DFT results

According to r2SCAN+D3(BJ), a neutral Sc antisite on the Hf site (Sc_Hf) (site 1 of 2) in monoclinic ScHf₃Te₈ (space group C2/m) (24-atom host supercell, chemical potentials taken from the elemental phases) (remark: doubtful: a label or description may not fit the structure that was computed) has a defect formation energy of -0.3 eV. According to DFT-LDA, a neutral vacancy on the Te sublattice (V_Te) in rhombohedral TiTe₂ (space group R-3m) (Ti-rich limit, 36-atom supercell) (remark: doubtful: it includes the strain energy of another functional's geometry) has a defect formation energy of 0.9 eV. According to r2SCAN+SOC, a neutral vacancy on the Ir sublattice (V_Ir) (next to 2 Mg and 10 Zn) in monoclinic Mg₂Ir₃Zn₆ (space group C2/m) (33-atom host supercell, chemical potentials taken from the elemental phases) (remark: doubtful: it includes the strain energy of another functional's geometry) has a defect formation energy of 1.2 eV. At the DFT (PBEsol) level, a neutral vacancy on the O sublattice (V_O) (site 2 of 2) in monoclinic RuAgO₄ (space group C2/c) (24-atom host supercell, chemical potentials taken from the elemental phases) shows a defect formation energy of 1.8 eV. According to DFT (r2SCAN), a neutral vacancy on the Ge sublattice (V_Ge) in monoclinic SrAu₃Ge (space group C2/m) (30-atom host supercell, chemical potentials taken from the elemental phases) has a defect formation energy of 1.3 eV. At the DFT (PBEsol) level, the neutral B interstitial (Bᵢ) in hexagonal NaBa₃N (space group P6₃/mmc) (30-atom host supercell, chemical potentials taken from the elemental phases) shows a defect formation energy of 0.8 eV. At the DFT (PBEsol) level, a neutral vacancy on the S sublattice (V_S) (6-fold site) in cubic Mg₆CrS₈ (space group Fm-3m) (30-atom host supercell, chemical potentials taken from the elemental phases) shows a defect formation energy of 1.4 eV. At the DFT-LDA level, a neutral vacancy on the As sublattice (V_As) (site 1 of 2) in orthorhombic ordered GaP₀.₃₇₅As₀.₃₇₅Sb₀.₂₅ (space group Amm2) (32-atom host supercell, chemical potentials taken from the elemental phases) (remark: doubtful: it includes the strain energy of another functional's geometry) shows a defect formation energy of 2.8 eV.